monoclinic MnGaSe2Cl in P2/m / PBE (remark: not the ground state) / magnetic moment 1.0 μB/atom
hexagonal CrP in P63/mmc, started as wurtzite / PBE / magnetic moment 0.8 μB/atom
monoclinic LaYScBiO6 in Pm / PBEsol / electron band mass 1.01 m0
CsPbBrCl2 in P4/mmm, +2.25% uniaxial strain along [001], other dimensions held / PBEsol / mean distance to the closest neighbouring atom 3.083 Å / shortest Cs–X distance (X in the first shell) 3.972 Å / maximum first-shell bond length around cesium 4.122 Å
hexagonal Fe7Mo in P-6m2, at 4 GPa / r²SCAN / N(E) within ~0.2 eV of EF 1.088 states/eV per atom
wurtzite LiCl, +1.6% uniaxial strain along [0001], other dimensions held / GW (G₀W₀@LDA) / theoretical minimum direct band gap 8.801 eV [measured: unstrained LiCl (NaCl structure, Fm-3m): band gap = 9.5 eV (approximate value)]
rhombohedral CdBe4S5 in R3m / PW91 / hole eff. mass (directional harmonic avg.) 0.731 m0
trigonal SnSi3C4 in P3m1, +1% biaxial strain in the (0001) plane / PET-OMat-S (machine-learned potential) / average volume per atom 12 A^3/atom